Computed values

Ca on Ga's site next to Sn on Ga's site in beta-Ga2O3 (C2/m) (charge 0, on the Ga site with 6 O at 1.94 to 2.07 Å, atom: Sn with 6 O at 2.02 to 2.12 Å, part of the defect) was studied in r2SCAN ΔSCF (remark: such values missed their lab check, which had only other elements), where its Sn 3d core-level binding energy shift relative to substitutional Sn on the Ga site in charge state +1 equals -0.42 eV, its Sn 3d BE shift due to initial-state effects, relative to the Sn-on-Ga defect at q = +1 equals -0.42 eV and its final-state screening term in ΔEB(Sn 3d) relative to Sn_Ga(q = +1) equals 0.00 eV.

Within HSE06 ΔSCF on r2SCAN geometries, the (Sn(Ge) + Sb(Ge)) complex in alpha-germanium (at the measured lattice, charge +1, atom: Sn with 3 Ge at 2.58 Å and 1 Sb at 2.76 Å, part of the defect) (remark: such values missed their lab check, which had only other elements; one k-point can split like atoms by about 0.3 eV) is found to have a Sn 3d core-level binding energy shift relative to substitutional Sn on the Ge site in charge state 0 of 0.44 eV.

Within PBEsol ΔSCF on r2SCAN geometries, the (Hᵢ + V(O)) complex in tetragonal tin monoxide (charge +1, atom: Sn with 3 O at 2.16 to 2.20 Å, 2.3 Å from the defect) (remark: such values missed their lab check, which had only other elements; the H fills the vacancy) is found to have a Sn 3d XPS chemical shift relative to the defect-free host of 0.16 eV.